Simulation summary

Crystal; System; Functional; Remark; Result
one O adatom on unsupported puckered single-layer SnSe; -; r2SCAN+rVV10; "the same atoms are lower as another defect; depends on the cell's size; not checked against measurements"; binding energy of the free neutral atom to the sheet (positive if bound) 3.71 eV
Si(100)-(2×1), with one Cl on each dimer atom, then modified (Cl replaced by F: 5.1 per nm²); recoil ejection of SiF from the surface, kick along the outward normal to the group SiF as a whole, which has 3 Si-Si bonds to the surface and whose Si lies 1.93 Å below the highest atom, 1.18 nm² cell at 0 K, one trajectory after a recoil of 8.482 eV; r2SCAN molecular dynamics; -; "magnetic moment summed over the atomic spheres of the SiF at 9 fs 0.00 Bohr magnetons; magnetic moment summed over the atomic spheres of the SiF at 18.85 fs 0.00 Bohr magnetons; magnetic moment summed over the atomic spheres of the SiF at 30.7 fs 0.17 Bohr magnetons; magnetic moment summed over the atomic spheres of the SiF at 45.44 fs 0.13 Bohr magnetons; magnetic moment summed over the atomic spheres of the SiF at 61.2 fs 0.02 Bohr magnetons; magnetic moment summed over the atomic spheres of the SiF at 80.99 fs 0.00 Bohr magnetons"
gas-phase reaction Zn(acac)2(NH2Me) → Zn(acac)2 + MeNH2; acac: acetylacetonato; PBE0-D3(BJ); not checked against measurements; "bond strength as the dissociation enthalpy at T = 298 K 43.1 kJ mol⁻¹; molar reaction entropy Δ_rS_m at 298 K and 1 bar 137 J/(mol K)"
the gas-phase dissociation Cu(O2CH)2 → Cu(O2CH) + O2CH; -; PBE0-D3(BJ)//ωB97X-D3(BJ); not checked against measurements; bond dissociation energy at 0 K 3.55 eV